{"formula": "monoclinic Cr2FeKO8", "sg": "C2/m", "case": "Cr_i×, vs. pure elements, 36 atoms/cell", "xc": "r²SCAN+rVV10", "remark": "not the ground state; doubtful: it includes the strain energy of another functional's geometry", "E_form [eV]": -1.7}
{"formula": "monoclinic CsFO7P2Si", "sg": "P2_1", "case": "Sn_P (site 2 of 2), 1 out of 8", "xc": "r²SCAN+D3(BJ)", "net magnetic moment of the simulation cell (spin only) [Bohr magnetons]": 1, "maximum spin magnetic moment on a single atom [Bohr magnetons]": 0.769}
{"formula": "rhombohedral HgS2Zr", "sg": "R-3m", "case": "V_Hg×, vs. pure elements, 28 atoms/cell", "xc": "HSE06", "remark": "doubtful: it includes the strain energy of another functional's geometry", "E_form [eV]": 0.0}
{"formula": "orthorhombic O3VZn", "sg": "Cmcm", "case": "(010) slab, 10.2 Å thick film", "xc": "HSE06", "ionization potential [eV]": 7.1}